DFT results

| crystal | symmetry | case | method | volume [Å³ per atom] |
|---|---|---|---|---|
| SrSnF6 | #166 | - | r²SCAN | 13.7 |
| Ta3Pd2 | I4/mmm | -2% biaxial strain in the (001) plane | SevenNet-0 (machine-learned potential) | 16.9 |